Computed values

We ran r2SCAN on monoclinic ordered Zr0.25Ti0.75O2 (space group Cm) and found that its V/N is 12.7 Å3/atom.
When monoclinic InGaSSe (space group C2/m) is calculated with r2SCANh, the computed widest band gap in the vicinity of the Fermi level is 1.913 eV and the computed energy gap between occupied and unoccupied states is 1.913 eV.
When a neutral Cd-on-Zn antisite in CdZnO2 (space group P-4m2) (32-atom cell, from the pure elements) is calculated with LDA (remark: doubtful: it includes the strain energy of another functional's geometry), the formation energy E_f is 0.74 eV.
When cubic Pd7Ni (space group Fm-3m) is calculated with PBEsol, the density of electronic states g(E) within roughly 0.4 eV on either side of the Fermi level is 1.601 states/eV per atom, the spin polarisation near the Fermi level is -28.56 % and the largest on-site spin moment is 0.968 μB.
We ran r2SCAN on hexagonal CoMoAs2 (space group P63/mmc) and found that its lattice parameter a is 3.443 Å, its cell length c is 11.54 Å, its density ρ is 8.538 g/cc, its average nearest-neighbor distance is 2.408 Å and its separation of the closest pair of atoms is 2.356 Å.
When the tetragonal ordered Sn0.5Ge0.25Si0.25(110) surface (space group I-42d) (4.3 Å film, hydrogen-capped) is calculated with MS1, the E_vac − E_VBM is 5.12 eV.
When monoclinic ordered GeS0.5Se0.5 (space group P21/c) is calculated with MACE-MPA-0 (machine-learned potential) (remark: doubtful: it includes the strain energy of another functional's geometry), the formation enthalpy is -0.24 eV/atom.
We ran HISS on a sheet of In2GaTeSe2 (space group Cm) (2 layers) and found that its computed lowest direct bandgap is 2.018 eV.
We ran SG4 on the (001) surface of LaNiGe2 (space group Cmcm) (6.3 Å film) and found that its density of electronic states g(E) within roughly 0.2 eV on either side of the Fermi level is 0.855 states/eV per atom.
We ran HSE06 on Pt substituting for Pd in Heusler ScPd2In (space group Fm-3m) (1 in 16) and found that its density of electronic states g(E) within roughly 0.4 eV on either side of the Fermi level is 0.397 states/eV per atom.
We ran AM05 on tetragonal CaNb2Ru3 (space group P4/mmm) and found that its density of electronic states g(E) within roughly 0.4 eV on either side of the Fermi level is 0.656 states/eV per atom.
We ran HSE12s on a neutral Fe-on-Ni antisite defect (FeNi) in hexagonal FeCo3Ni3 (space group P63/m) (28-atom cell) (remark: doubtful: the cells may be in different spin or electronic states, so their differences needn't come from the stated change) and found that its density of electronic states g(E) within roughly 0.4 eV on either side of the Fermi level is 0.233 states/eV per atom, its spin polarisation near the Fermi level is -15.03 %, its cell spin magnetic moment is 51.69 μB and its largest on-site spin moment is 3.568 μB.
When the monoclinic Bi3GaO6(001) surface (space group P21/c) (16.2 Å film) is calculated with HSE06 (remark: doubtful: the cells may differ in a second way, such as a distortion that only some of them made, so their differences needn't come from the stated change), the E_vac − E_VBM is 5.53 eV.
We ran PBEsol on tetragonal Ca4Zn3In (space group I4/mmm) (remark: doubtful) and found that its density of electronic states g(E) within roughly 0.4 eV on either side of the Fermi level is 0.643 states/eV per atom.
We ran PBEsol on trigonal Fr2BiF6 (space group P-3m1) and found that its formation enthalpy is -2.42 eV/atom.
When rhombohedral CuGaSn2O6 (space group R3) is calculated with PBEsol, the density of electronic states g(E) within roughly 0.4 eV on either side of the Fermi level is 0.608 states/eV per atom.
We ran HSE06 on monoclinic LiSc2RuO6 (space group P21/c) (remark: not the ground state) and found that its computed widest band gap in the vicinity of the Fermi level is 2.081 eV, its computed energy gap between occupied and unoccupied states is 2.081 eV and its largest on-site spin moment is 1.828 μB.
We ran HSE06 on the monoclinic Cs3BAs2(110) surface (space group C2/c) (20.2 Å film) and found that its surface formation energy is 0.16 J m-2.
When rhombohedral Zr6AlO (space group R-3) is calculated with SevenNet-0 (machine-learned potential) (remark: without LO-TO splitting), the highest optical phonon frequency at Γ is 351 cm^-1.
We ran HSE06 on a Ge dopant on a Ga site (GeGa) in NaCl-type gallium telluride (1 in 27) and found that its substitution energy is 0.53 eV.
When the neutral H interstitial (H_i) in triclinic Ba2GaSnP (space group P-1) (30-atom cell) is calculated with r2SCAN, the max. displacement of host atoms is 0.134 Å.
When the (0001) surface of MnFe3 (space group P63/mmc) (9.7 Å film) is calculated with TM, the computed E_gap is 0.00 eV.
We ran optPBE-vdW on an I dopant on a S site (IS) (site 2 of 6) in trigonal Cd3Zn5S6Te2 (space group P3m1) (1 in 18) (remark: doubtful: it includes the strain energy of another functional's geometry) and found that its substitution energy is 1.28 eV.
We ran MACE-MPA-0 (machine-learned potential) on orthorhombic Mg2ZnHgSe2Te2 (space group Amm2) and found that its formation enthalpy is -0.70 eV/atom.